Computed values

At the r2SCAN+rVV10 level, the thallium molybdenum bromide Tl6MoBr12 (P-1, No. 2) shows a 6s orbital population per Tl atom (occupied states) of 1.8, an occupied Tl 6s band centre relative to E_F of -4.13 eV, a 6p orbital population per Tl atom (occupied states) of 1.0, a 4d orbital population per Mo atom (occupied states) of 4.7, an occupied Mo 4d band centre relative to E_F of -2.82 eV and a 4p orbital population per Br atom (occupied states) of 5.3.

At the r²SCAN level, CsIrP4O12 (P21) shows a 5p orbital population per Cs atom (occupied states) of 6.0, a Cs 5p-band center vs. VBM (occupied states) of -6.99 eV, a 5d orbital population per Ir atom (occupied states) of 7.1, an Ir 5d-band center vs. VBM (occupied states) of -1.88 eV, a 3p orbital population per P atom (occupied states) of 1.0 and a P 3p-band center vs. VBM (occupied states) of -7.21 eV.